Calculated properties

At the G0W0@r²SCAN (with r²SCAN's spin-orbit coupling added) level, Sb8Se9S3 [P-1] shows a theoretical lowest direct G₀W₀ quasiparticle gap including SOC of 1.54 eV and a theoretical G0W0+SOC direct–fundamental gap difference of 0.08 eV.
At the hybrid DFT (HSE06) level, Lu2Mo3O12 (lutetium molybdate) [No. 60] shows a theoretical electronic band gap of 5.49 eV.
According to DFT (r2SCAN), the (001) Y3Ge4 surface [No. 63] (remark: perhaps lowered by a distortion) has a γ_surf of 0.92 J/m^2.
At the DFT (r2SCAN) level, Mg9Ge5 [No. 176] shows a calculated density of 3.48 g cm⁻³, an energy above the convex hull of competing phases of 71 meV per atom and a cohesive energy of 2.75 eV/atom.
According to DFT (r2SCAN), WZr16Pb15O48 [No. 1] has a calculated density of 7.98 g cm⁻³.
According to r²SCAN+rVV10, In3AsSe6 [No. 2] has an enthalpy of formation of -0.50 eV/atom.
At the DFT (r2SCAN) level, In3ScO6 [No. 206] shows a volume of 12.8 Å³/atom.
According to r²SCAN with independent particles and HSE06's gap, SnZrO4 [No. 65] (gap: HSE06, wavelength: 589, thickness: 500) has a polarization anisotropy of the absorption onset of 1.03 eV, an abs. coeff. (589 nm) of 0.00 per μm, a photovoltaic efficiency limit for an absorber thickness of 500 nm of 0.0 %, an independent-particle electronic dielectric constant of 3.97 and an Abbe no. of 38.2.
According to G0W0 with the Bethe-Salpeter equation (from r²SCAN), monoclinic aluminum orthoniobate (remark: estimated for the indirect exciton, with the direct one at 4.91 eV) has a theoretical optical bandgap at the G0W0/BSE level of 4.69 eV.
At the r²SCAN+U+rVV10 level, TiNi7O16 [No. 164] shows an enthalpy of formation of -0.94 eV/atom.
At the DFT-PBEsol level, V3S4 (trivanadium tetrasulfide) [No. 176] shows an enthalpy of formation of -1.14 eV/atom.
According to BEEF-vdW, on RPBE's structures, the (311) cubic Laves phase yttrium dialuminide surface has a BEEF-vdW oxygen adsorption energy E_ads of -2.75 eV.
At the DFT (r2SCAN) level, the (100) NbHfN3 surface [No. 62] shows a γ_surf of 1.22 J/m^2.
At the DFT (r2SCAN) level, the (061) Zr6Hf3O surface [No. 36] (remark: on the Hf3Zr6O side of (061), next to Zr) shows a dissociation barrier of adsorbed H2 (r2SCAN) of 0.09 eV, a final-state energy for H2 dissociation onto adjacent sites (r2SCAN) of -2.19 eV and a DFT-r2SCAN transition-state energy for bond cleavage in H2 of -0.46 eV.
According to DFT (r2SCAN), the (113) surface of Pd5TlAs [P4/mmm] has a γ_surf of 1.28 J/m^2.
At the DFT (r2SCAN) level, Mn2CaF6 [No. 136] shows a volume of 13.9 Å³/atom.
At the DFT (r2SCAN) level, MoHfN2 [No. 59] shows a volume of 10.7 Å³/atom.
According to DFT (r2SCAN), the (010) NbTi2C3 surface [No. 62] (remark: on (010), with the saddle 0.06 eV below the gas) has a r2SCAN activation energy for H2O dissociation from the gas phase of 0.00 eV.
According to DFT (r2SCAN), SnGe2O6 [No. 72] has a net spin moment of 0.00 Bohr magnetons per atom.
At the r²SCAN, against HSE06's band edges level, Na_Mg in CaIrO3-type magnesium metagermanate shows an acceptor ionisation energy (EA − EV) of 1.27 eV and a depth ΔE of the deepest defect level from the closer of Ec and Ev of 1.27 eV.
According to DFT (r2SCAN), the (21-30) Al3Ag2Ba surface [No. 191] has a γ_surf of 0.84 J/m^2.
At the G0W0 with the Bethe-Salpeter equation (from r²SCAN) level, TiMg6O8 [No. 225] shows a theoretical optical bandgap at the G0W0/BSE level of 4.74 eV, a G0W0-BSE energy of the first direct exciton of 4.77 eV and a theoretical exciton binding energy included in the optical gap of 1.96 eV.
According to HSE06+MBD-FI (on r²SCAN+rVV10's structures), ZrSBr [Pmmn] (scheme: MBD-FI, parts: layers) has an exfoliation energy E_exf from HSE06 with the MBD-FI dispersion correction of 15.2 meV Å⁻².
At the DFT (r2SCAN) level, Zn4CsP3 [No. 123] shows an enthalpy of formation of -0.42 eV/atom.
At the the study of a defect (r²SCAN, against HSE06's band edges, with one trapped carrier's self-interaction removed) level, Rb_Ba in NASICON-type BaTi4P6O24 shows a defect formation enthalpy at mid-gap EF under the growth conditions most favourable to the defect of 0.34 eV.
According to an optimally tuned hybrid (PBE-based), cubic pyrochlore yttrium digermanate has a tuned percentage of short-range HF exchange of 26.3 % and a ⟨r²⟩ − ⟨r⟩² of the Wannier function used for tuning of 1.01 Å².
At the DFT (r2SCAN) level, In6WO12 [R-3] shows a K0 of 174 GPa.
According to hybrid DFT (HSE06), KAg2SbS4 [I-42m] has a theoretical Eg (direct) of 2.07 eV.
At the hybrid DFT (HSE06) level, Bi8FeSb3S16Br4 [P-1] shows a theoretical electronic band gap of 0.84 eV.
According to DFT (r2SCAN), the (103) MoYN2 surface [No. 62] has a work function φ of 3.77 eV.
According to DFT (r2SCAN), the (112) Ga4NiTb surface [No. 63] (no spin) has a γ_surf of 1.09 J/m^2.
At the r²SCAN+rVV10 level, Sn7TiO16 [No. 47] shows an enthalpy of formation of -2.12 eV/atom.